Crystal & Space group & Case & Functional & Remark & Result \\
\hline
amorphous Ga-Zn oxide (Ga:Zn = 1:1) & - & O atom (bonded to 3 Ga; 2.95 Å from the defect) at an O vacancy (charge +2; the missing O was bonded to 2 Ga and 1 Zn; nearest metals Ga at 1.9 Å, Zn at 2.0 Å, Ga at 2.7 Å, Ga at 3.3 Å and Zn at 3.4 Å) & HSE06 on r2SCAN geometries & such values missed their lab check; a learned potential made the glass & quadrupole coupling C_Q of ¹⁷O 6.20 MHz \\
S-substituted AlP (F-43m, 3.12% S occupancy on the P site, 7.6×10²⁰ cm⁻³) & - & periodic charge-neutral doping, pristine r2SCAN lattice constants, SOC not included & TASK on r2SCAN geometries & not checked against measurements & Fermi level above the conduction band edge (undoped host with as many electrons in jellium) 0.376 eV \\
interphase-boundary diffusion of Zr along the coincidence-matched Cu(111)/Ti(0001) interface & - & 4:3 coincidence cell, rotation angle 30°, Ti strained by -0.6% and -0.6% & r2SCAN meta-GGA & this method missed its lab check; an idealized interface & segregation energy from its most stable site in bulk Cu (negative if bound) -0.12 eV \\
F interstitial near the amorphous HfO$_{2}$/amorphous InGaZn$_{4}$O$_{7}$ interface & - & a-InGaZn$_{4}$O$_{7}$ at 0.4 Å from interface 2, q = +1 with 2 bonded Hf, q = -1 with 1 bonded Hf, Fermi level at E$_{V}$ of amorphous InGaZn$_{4}$O$_{7}$, against gas-phase F$_{2}$ molecules & HISS & one site in one model; includes a wider rearrangement of the stack; the defect moves or rebonds away from this site; not checked against measurements & formation energy (charge +1) -3.66 eV \\
4H-SiC & P63mc & Mg on Si's site next to Mg on Si's site, 4H polytype, charge -1, spin 3/2, on the hexagonal site of Si and the quasi-cubic site of Si, about C1 symmetry, nucleus: Mg with 4 C at 2.05 to 2.15 Å, part of the defect, 2.09 Å from the atom with the most spin & DD-PBE0 on HSE06 geometries & the isotropic part lacks core polarization & isotropic ²⁵Mg hyperfine coupling a 2.94 MHz; axial ²⁵Mg hyperfine coupling b (A∥ = a + 2b) -0.90 MHz \\
elementary step CH$_{3}$OH* → CH$_{2}$OH* + H* on CH$_{2}$CHCH$_{2}$-covered Ru(0001) with 2.9 preadsorbed CH$_{2}$CHCH$_{2}$ per nm² & - & surface cell area 1.02 nm² & RPBE//rev-vdW-DF2 & any barrier to entering the layer is left out & energy of the transition state relative to the gas-phase reactant 1.36 eV \\
H atom transfer from adsorbed CH$_{3}$CHCH$_{2}$N(CH$_{3}$)CH$_{3}$ to the Al-terminated Ni$_{2}$Al$_{3}$(10$\bar{1}$1) surface, leaving CH$_{3}$N(CH$_{3}$)CH$_{2}$CHCH$_{2}$* & - & - & rev-vdW-DF2 & not checked against measurements & reaction energy (each species adsorbed separately) -0.17 eV \\
a free-standing (100) film of 6 cation layers cut from cubic (fluorite, Fm-3m) CeO2 & - & with 1 × (O replaced by 2 Cl) on each face per 29 Å² cell & r2SCAN+rVV10 & not checked against measurements & mean bond length of Cl bound to 2 cations (at the surface) 2.74 Å; mean Bader charge of Cl bound to 2 cations (at the surface) -0.59 e; mean bond length of O bound to 2 cations (at the surface) 2.04 Å; mean Bader charge of O bound to 2 cations (at the surface) -0.97 e; mean bond length of O bound to 4 cations (at the surface) 2.39 Å; mean Bader charge of O bound to 4 cations (at the surface) -1.22 e \\
cubic RuSi (ruthenium monosilicide) & Pm$\bar{3}$m & (110)[001] shear at a constant hydrostatic pressure of 4 GPa, other stress components relaxed, stress and strain relative to the hydrostatic state & r2SCAN meta-GGA & not checked against measurements; approximate; only a few wavevectors were tested & true stress at the first instability (by a soft phonon) 12.3 GPa; engineering shear strain at the first instability 12.3 % \\
wurtzite Al$_{0.67}$Sc$_{0.33}$N(0001) film sandwiched between two Pt(111) electrodes under short-circuit boundary conditions & - & 8 cation planes, zigzag-chain ordering, coherently strained fcc Pt, abrupt single-domain, Ta-substituted first electrode plane at the top interface, P away from the top interface & TASK on r2SCAN+rVV10 geometries & not checked against measurements; an electrode reconstructed & shift of the top interface's electron barrier from the unmodified interface's -1.25 eV \\
Si0.5Ge0.5(100)-(2×1), with one H on each dimer atom, then modified (added O: 6.5 per nm²) & - & recoil ejection of SiHO2 from the surface, kick along the outward normal to the group SiHO2 as a whole with ligands that it shared with its neighbours, which has 1 Si-O, 1 O-Ge and 1 O-Si bonds to the surface and whose Si lies 1.21 Å below the highest atom, 1.22 nm² cell at 0 K & r2SCAN meta-GGA & - & length of its Si-O bond to the surface (before the kick) 1.64 Å; length of its O-Ge bond to the surface (before the kick) 1.82 Å; length of its O-Si bond to the surface (before the kick) 1.62 Å; Si-H bond length within the group (before the kick) 1.47 Å; mean Si-O bond length within the group (before the kick) 1.62 Å; total Bader charge of the group (before the kick) -0.63 e \\
transition state for the gas-phase ligand-exchange reaction PtCl₂(CO)₂ + SiF₄ → PtClF(CO)₂ + SiClF₃ & - & singlet pathway & ωB97X-D3(BJ) & - & magnitude of the imaginary frequency 121 cm-1; total Hirshfeld charge on the first reactant's atoms 0.37 e \\